When the (110) surface of Ca4YIn5 (P4/mmm) (5.4 Å film) is calculated with LDA, the density of states within about 0.2 eV of the Fermi level is 0.903 states/eV per atom.
When TiPdCuIn(110) surface (#216) (film thickness 8.9 Å) is calculated with HSE06, the density of states within about 0.2 eV of the Fermi level is 0.439 states/eV per atom.